At the scalar-relativistic LDA level, an isolated pair of neutral Sn and Ba atoms (lowest electronic state found, relative to the separate atoms) (remark: not checked against measurements) shows an interatomic potential energy U(r) at r = 0.35 Å of 9947.2 eV, an interatomic potential energy U(r) at r = 0.4 Å of 6954.2 eV, an interatomic potential energy U(r) at r = 0.45 Å of 4984.8 eV, an interatomic potential energy U(r) at r = 0.5 Å of 3667.3 eV, an interatomic potential energy U(r) at r = 0.6 Å of 2031.3 eV and an interatomic potential energy U(r) at r = 0.7 Å of 1203.9 eV.
According to rev-vdW-DF2//r²SCAN+rVV10, the etch step (*O)2SiF2 + FNO(g) → (*O)SiF3 + *ONO (FNO breaking the Si-O back bond) on α-quartz SiO2(0001) with 9.7 geminal silanols per nm² (1.44 nm² cell) (remark: r2SCAN+rVV10 missed its lab check on barriers; a lower path may exist) has an activation energy from the adsorbed state of 1.04 eV, a ΔE‡ measured from the separated reactants of 0.65 eV and an activation energy of the reverse reaction of 0.10 eV.
According to HSE06-D3(BJ)//r²SCAN+rVV10, an inhibitor layer of 1,2-ethanedithiol (bound by ethanedithiol + OH* → C2H5S2* + H2O) on amorphous HfO2 with 6.7 OH per nm² (1.19 nm² cell) (remark: r2SCAN+rVV10 missed its lab check on layers' densities and losses; one patch of a glass that a learned potential made) has a stepwise reaction energy per added molecule for a coverage increase from 0 to 0.8 molecules/nm² of -0.46 eV, a stepwise reaction energy per added molecule for a coverage increase from 0.8 to 1.7 molecules/nm² of -0.49 eV and a stepwise reaction energy per added molecule for a coverage increase from 1.7 to 2.5 molecules/nm² of -0.90 eV.
According to ωB97M-V//ωB97X-D3(BJ), loss of Br⁺ from gas-phase BH2Br⁺ leaving neutral BH2 (remark: not checked against measurements) has a dissociation energy at 0 K of 5.56 eV.
At the DFT (r2SCAN) level, LiF (Fm-3m, No. 225) shows a Bader charge of Li (on the site beside 6 F) of 0.91 e and a Bader charge of F (on the site beside 6 Li) of -0.91 e.
According to DFT (LDA), the polar Pca2₁ phase of Hf0.5Zr0.5O2 with 6.25 cat.% Ga and compensating vacancies on 1.56% of O sites (ε = -2% (biaxial), (001) film, Hf15Zr15Ga2O63 SQS supercell, uniform P reversal, spacer and polar layers trading places) (remark: not checked against measurements) has an energy barrier for polarization reversal of 46.8 meV per formula unit, an E_reversed − E_initial (dopants fixed in place) of 31.2 meV per formula unit and a P_s along c (ΔP/2) of 53.0 μC/cm².
At the DFT-PBEsol level, the band of the symmetric Si-H stretch of SiH3 bonded to Si (one mode per cell) at the reacting site after the step Si2H6(g) → Si2H5* + H* (at the two atoms of one dimer (bare Si and bare Ge)) on (001) face of silicon (2×1 structure, rest of the surface covered with H) (2.4 nm² per periodic cell) (remark: not checked against measurements; the product may have lower forms; rough, from few k-points) shows an IR band intensity per simulation cell (sum over both field directions parallel to the surface) of 50 km/mol.
According to DFT (r2SCAN), Sn at the Σ5 (310)[001] symmetric tilt grain boundary in bcc Mo (substituting for Mo, 6.37 solute atoms per nm²) (remark: the solute changed the boundary's structure) has a minimum Sn-Mo distance of 2.89 Å, a nearest-neighbor Sn-Sn distance (shortest) of 3.15 Å, a net Bader charge of the Sn solute atom of -0.16 e and an expansion normal to the boundary relative to the clean boundary of 0.27 Å.